Calculated properties

Task: estimate the transition-state theory on r2SCAN+rVV10 result for the reaction O-TaCl4* + Si2H6 → O-TaHCl3* + SiH2(SiH3)Cl (ligand swap with a co-reactant; following O-H* + TaCl5 → O-TaCl4* + HCl; the grafted Ta is bonded to one O and one OH of the surface) on SiO$_2$(101) surface (α-cristobalite) bearing 4.9 OH/nm² as single silanols (1.63 nm² slab cell) (remark: not checked against measurements).
Answer: log10(rate/s⁻¹) per free site from the gas at 1 Torr, 100 °C -7.5, log10(rate/s⁻¹) per free site from the gas at 1 Torr, 200 °C -5.5, log10(rate/s⁻¹) per free site from the gas at 1 Torr, 300 °C -4.2, log10(rate/s⁻¹) per free site from the gas at 1 Torr, 400 °C -3.3, log10 of the rate coefficient in s⁻¹ for crossing the barrier out of the adsorbed state at 100 °C -2.7 and log10 of the rate coefficient in s⁻¹ for crossing the barrier out of the adsorbed state at 200 °C 0.4

Q: What does transition-state theory on HSE06-D3(BJ)//r2SCAN+rVV10 give for the reaction SiH4(g) + H* → SiH3* + H2(g) (exchange with a surface group; the molecule's Si atom gives one of its own H atoms to the leaving group, and takes the surface's) at a surface Si atom that is rebonded to a step on H-terminated Si(001)-(2×1) with rebonded SB steps (4.73 nm² slab cell) (remark: not checked against measurements)?
A: The log10(rate/s⁻¹) per free site from the gas at 1 Torr, 400 °C is -10.1, the log10(rate/s⁻¹) per free site from the gas at 1 Torr, 600 °C is -6.5, the log10(rate/s⁻¹) per free site from the gas at 1 Torr, 800 °C is -4.3, the log10(rate/s⁻¹) per free site from the gas at 1 Torr, 1000 °C is -2.7, the log10 of the rate coefficient in s⁻¹ for crossing the barrier out of the adsorbed state at 400 °C is -3.4 and the log10 of the rate coefficient in s⁻¹ for crossing the barrier out of the adsorbed state at 600 °C is 0.5.

Task: estimate the transition-state theory on HSE06-D3(BJ)//r2SCAN+rVV10 result for the etch step (*Ge)GeF3 + HF(g) → *GeH + GeF4(g) (HF breaking the last Ge-Ge back bond; once the site has reacted with 2 F2) on F/Ge(100)-(2×1) with F-Ge-Ge-F dimers (periodic slab with a lateral area of 1.28 nm²) (remark: r2SCAN+rVV10 missed its lab check on barriers; a higher saddle may lie on the way).
Answer: log10(r/s⁻¹) for barrier crossing per vacant site from the gas at 1 Torr and 25 °C -22.8, log10(r/s⁻¹) for barrier crossing per vacant site from the gas at 1 Torr and 250 °C -11.8, log10(r/s⁻¹) for barrier crossing per vacant site from the gas at 1 Torr and 600 °C -5.9, common logarithm of the rate coefficient in s⁻¹ for crossing the barrier from the adsorbed state at 25 °C -20.8, common logarithm of the rate coefficient in s⁻¹ for crossing the barrier from the adsorbed state at 250 °C -6.4 and common logarithm of the rate coefficient in s⁻¹ for crossing the barrier from the adsorbed state at 600 °C 1.2

Q: What does transition-state theory on rev-vdW-DF2//r2SCAN+rVV10 give for the etch step (*Ge)2(*GeH)SiH + HF(g) → (*Ge)2SiHF + *GeH2 (HF breaking the Si-Ge dimer bond) on Si$_{0.5}$Ge$_{0.5}$(100)-(2×1) with its dimer atoms each bearing one H (initial first coordination shell of one Si: H at 1.49 Å and Ge at 2.38, 2.39, 2.44 Å, in-plane cell area 1.22 nm²) (remark: r2SCAN+rVV10 missed its lab check on barriers; one random arrangement of the alloy)?
A: The log10(rate/s⁻¹) per free site, from the gas at 1 Torr and 25 °C is -15.4, the log10(rate/s⁻¹) per free site, from the gas at 1 Torr and 250 °C is -7.3, the log10(rate/s⁻¹) per free site, from the gas at 1 Torr and 600 °C is -2.9, the log10 of the unimolecular rate constant in s⁻¹ at 25 °C, adsorbed state to transition state is -9.1 and the log10 of the unimolecular rate constant in s⁻¹ at 250 °C, adsorbed state to transition state is 0.0.